{"formula": "YGe2TaO8", "sg": "I-4m2", "xc": "r²SCAN", "a-axis lattice constant [angstrom]": 6.773, "c lattice constant [angstrom]": 6.226}
{"formula": "Hf4ZrS4Se6", "case": "sheet", "xc": "r²SCAN", "a-axis lattice constant [angstrom]": 3.734, "lattice parameter b [angstrom]": 32.27, "geometric thickness (center to center of the outermost atoms) [angstrom]": 3.262}
{"formula": "K4MgCdSn2", "sg": "P-6m2", "xc": "r²SCAN", "a-axis lattice constant [angstrom]": 5.257, "c lattice constant [angstrom]": 12.09}
{"formula": "orthorhombic CaO3Pd", "sg": "#63", "xc": "r²SCAN", "a-axis lattice constant [angstrom]": 3.096, "lattice parameter b [angstrom]": 9.829, "c lattice constant [angstrom]": 7.367}